{"compound": "alpha-aluminum(III) oxide", "space_group": "R-3c", "system": "tantalum interstitial defect (Ta_i), charge -1, spin 1, about C1 symmetry, nucleus: Al with 6 O at 1.82 to 1.98 Å, 5.03 Å from the atom with the most spin", "method": "DFT-HSE06", "remark": "this charge is never the stable one; the ground state is unsure", "quadrupole coupling eQVzz/h of ²⁷Al [MHz]": -4.18, "field-gradient asymmetry η": 0.55, "net spin on the atom (in its Voronoi cell) [electrons]": 0.005, "net s spin on the atom (in its PAW sphere) [electrons]": 0.002, "net p spin on the atom (in its PAW sphere) [electrons]": 0.002, "net d spin on the atom (in its PAW sphere) [electrons]": 0.001}
{"compound": "wurtzite aluminium nitride", "system": "hafnium-silicon pair (Hf_Al–Si_Al), charge +1, spin 1/2, about C1 symmetry, nucleus: Al with 4 N at 1.88 to 1.91 Å, 5.33 Å from the atom with the most spin", "method": "r2SCAN on HSE06 geometries", "remark": "sensitive to the k-mesh", "quadrupole coupling eQVzz/h of ²⁷Al [MHz]": 1.64, "net spin on the atom (in its Voronoi cell) [electrons]": 0.005}